- InB$_{3}$N$_{2}$Sb$_{2}$ in Pmm2, on the lattice of InB3N2As2: HSE06 hybrid DFT calculated energy band gap 0.26 eV
- Ba$_{2}$AgPd$_{3}$Zn$_{4}$ in C222: DFT-LDA near-Fermi-level density of states (DOS, window half-width ≈ 0.2 eV) 0.497 states/eV per atom